Calculated properties

HfZrO4 (P2_1/c, no. 14), (001) plane strained biaxially by +3%, remaining dimensions unchanged / PBEsol / average in-plane stress (σxx + σyy)/2 (tensile > 0) 12.22 GPa
Ni2B (I4/mcm, no. 140), (100) plane strained biaxially by +2%, remaining dimensions unchanged / PBE (remark: doubtful) / average in-plane stress (σxx + σyy)/2 (tensile > 0) 10.08 GPa
CuNi3In2 (P-6m2, no. 187), -1% (0001) biaxial strain / PBEsol (remark: doubtful) / average in-plane stress (σxx + σyy)/2 (tensile > 0) -2.796 GPa
SrCu2O3 (Cmmm, no. 65), -1% (001) biaxial strain / PBE (remark: doubtful) / average in-plane stress (σxx + σyy)/2 (tensile > 0) -4.026 GPa
FeCoNi2 (Cm), +1% biaxial strain in the (001) plane / LDA / average in-plane stress (σxx + σyy)/2 (tensile > 0) 3.654 GPa
2H-CuAlO2 (P6_3/mmc, no. 194), +1% (0001) biaxial strain / PBEsol (remark: doubtful) / average in-plane stress (σxx + σyy)/2 (tensile > 0) 3.364 GPa
Sc2GaAlO6 (P-6m2), -3.6% biaxial strain in the (11-20) plane, other dimensions held / PBEsol / average in-plane stress (σxx + σyy)/2 (tensile > 0) -18.77 GPa
β-Ge3N4 (P63/m), +1% biaxial strain in the (0001) plane / PBE / average in-plane stress (σxx + σyy)/2 (tensile > 0) 3.824 GPa
Pb2ZrTiO6 (Pmm2, no. 25), +1.5% (001) biaxial strain / SevenNet-0 (machine-learned potential) / average in-plane stress (σxx + σyy)/2 (tensile > 0) 0.873 GPa
Sr2HfTiO6 (Amm2, no. 38), -3% (001) biaxial strain / PBE / average in-plane stress (σxx + σyy)/2 (tensile > 0) -10.14 GPa
SbTe4 (P4/mcc, no. 124), -0.75% (001) biaxial strain / PBE / average in-plane stress (σxx + σyy)/2 (tensile > 0) -0.583 GPa
NbPt3S6Se2 (P2/m, no. 10), -1% (100) biaxial strain / optB88-vdW / average in-plane stress (σxx + σyy)/2 (tensile > 0) -1.409 GPa
RbAlO2 (Fd-3m), +3% biaxial strain in the (110) plane, other dimensions held / PBE / average in-plane stress (σxx + σyy)/2 (tensile > 0) 5.815 GPa
Ga6SeS5 (Cm, no. 8), (100) plane strained biaxially by +3%, remaining dimensions unchanged / PBE+D3(BJ) / average in-plane stress (σxx + σyy)/2 (tensile > 0) 2.544 GPa
PdAuSn8 (C222, no. 21), +1.5% (100) biaxial strain / PBE / average in-plane stress (σxx + σyy)/2 (tensile > 0) 0.925 GPa
SiSn (P6_3mc, no. 186), (0001) plane strained biaxially by +1%, remaining dimensions unchanged / PBE (remark: doubtful) / average in-plane stress (σxx + σyy)/2 (tensile > 0) 1.482 GPa
MoWO6 (P4mm, no. 99), (001) plane strained biaxially by -2.4%, remaining dimensions unchanged / PBE / average in-plane stress (σxx + σyy)/2 (tensile > 0) -11.76 GPa
YGaN2 (P3m1, no. 156), -1.2% (0001) biaxial strain / PBE / average in-plane stress (σxx + σyy)/2 (tensile > 0) -1.971 GPa
Ge2SiN4 (Cc, no. 9), -4.5% (010) biaxial strain / PBEsol / average in-plane stress (σxx + σyy)/2 (tensile > 0) -21.94 GPa
Mg2SSe (P-4m2), -1% biaxial strain in the (001) plane / PBE / average in-plane stress (σxx + σyy)/2 (tensile > 0) -0.516 GPa
SnSi3O8 (C2, no. 5), (001) plane strained biaxially by -3.6%, remaining dimensions unchanged / MACE-MPA-0 (machine-learned potential) / average in-plane stress (σxx + σyy)/2 (tensile > 0) -1.284 GPa
stannite Cu2ZnSnSe4, (001) plane strained biaxially by +4.5%, remaining dimensions unchanged / PBE (remark: doubtful) / average in-plane stress (σxx + σyy)/2 (tensile > 0) 4.329 GPa
AlH3 (R-3c, no. 167), (0001) plane strained biaxially by -2.4%, remaining dimensions unchanged / PBE / average in-plane stress (σxx + σyy)/2 (tensile > 0) -1.484 GPa
SiO2 (P6_222, no. 180), (10-10) plane strained biaxially by +2%, remaining dimensions unchanged / r2SCAN / average in-plane stress (σxx + σyy)/2 (tensile > 0) 6.382 GPa